Computed values

Calculations on orthorhombic Ni-Cu compound NiCu₂ in Cmcm (on the lattice of TiCu2) with PBEsol (remark: doubtful: the average over energy may be far from the value at the Fermi level itself, and can even change the other way) yield a DOS near EF (about ±0.4 eV) of 1.040 states/eV per atom.
Calculations on monoclinic MnRe₂FeB₄ (manganese rhenium iron boride) in Pm with r2SCAN yield a DOS near EF (about ±0.4 eV) of 0.492 states/eV per atom, a spin polarization around the Fermi energy of -10.71 %, a maximum zone-centre phonon frequency ω_max of the modelled cell of 738.4 cm⁻¹, a maximum atom-resolved spin moment of 2.609 μ_B and a formation energy referenced to the Pm phases of Mn₃FeB₄ and Re₃FeB₄ of -13.23 meV per atom.
With HSE06, we obtain for cubic Mn-Al compound MnAl₄ in Im3̄m (on the lattice of MnGa4) a DOS near EF (about ±0.4 eV) of 0.230 states/eV per atom, a maximum zone-centre phonon frequency ω_max of the modelled cell of 425.6 cm⁻¹ and a maximum atom-resolved spin moment of 2.790 μ_B.
Calculations on orthorhombic CoMn₂Pd₃Ti₃Zr₃ in Cmm2 with LDA yield a DOS near EF (about ±0.4 eV) of 0.938 states/eV per atom.
With r2SCAN+SOC, we obtain for rhombohedral GaGe₃InTe₆ in R3m a DOS near EF (about ±0.4 eV) of 0.264 states/eV per atom.
With r2SCAN, we obtain for orthorhombic Zr-Ta-Ir-Rh compound Zr₆Ta₃IrRh₂ in Cmmm a DOS near EF (about ±0.4 eV) of 0.831 states/eV per atom, a maximum zone-centre phonon frequency ω_max of the modelled cell of 213.2 cm⁻¹ and a formation energy referenced to the P4/mmm phases of Zr₂TaRh and Zr₂TaIr of -4.834 meV per atom.
Calculations on monoclinic Sr-Ca-Ag-Zn compound Sr₅CaAg₄Zn₂ in C2/m (at 8 GPa) with mBEEF yield a DOS near EF (about ±0.4 eV) of 0.671 states/eV per atom.
Calculations on C₂Ti₃Zn MAX phase with PBEsol yield a DOS near EF (about ±0.4 eV) of 0.526 states/eV per atom, a Hill-averaged shear modulus GH of 100.2 GPa, a VRH Young's modulus of 247.9 GPa, a C11 of 348.9 GPa, a C12 of 91.93 GPa and a C13 of 70.37 GPa.
Calculations on cubic Pd-Al compound PdAl₂ in Fm3̄m with PBEsol (remark: doubtful) yield a DOS near EF (about ±0.4 eV) of 0.339 states/eV per atom.
Calculations on orthorhombic Ir₃Rh₃TaV₂Zn₃ in Imm2 with HSE06 yield a DOS near EF (about ±0.4 eV) of 0.302 states/eV per atom and a formation energy referenced to the I4̄m2 phases of TaIrRhZn and VIrRhZn of 1.446 meV per atom.
Calculations on tetragonal Co-Ni-Zn compound CoNiZn₂ in I4/mmm with r2SCAN yield a DOS near EF (about ±0.4 eV) of 0.672 states/eV per atom and a maximum zone-centre phonon frequency ω_max of the modelled cell of 281.8 cm⁻¹.
Calculations on tetragonal SeSiTh in I4/mmm with HISS yield a DOS near EF (about ±0.4 eV) of 0.106 states/eV per atom.
Calculations on Al2Pt in I4/mcm with optB86b-vdW yield a DOS near EF (about ±0.4 eV) of 0.395 states/eV per atom.
Calculations on rock-salt ScS in Fm-3m with r2SCAN yield a DOS near EF (about ±0.4 eV) of 0.520 states/eV per atom.
With r2SCAN, we obtain for orthorhombic Mo₂N (molybdenum nitride) in Pmmn a DOS near EF (about ±0.4 eV) of 0.384 states/eV per atom.
With r2SCAN, we obtain for monoclinic AsPSe₄Y₆ in C2/m a DOS near EF (about ±0.4 eV) of 0.400 states/eV per atom, a maximum zone-centre phonon frequency ω_max of the modelled cell of 307.4 cm⁻¹ and a formation energy referenced to the P3̄m1 phases of Y₃PSe₂ and Y₃AsSe₂ of 0.335 meV per atom.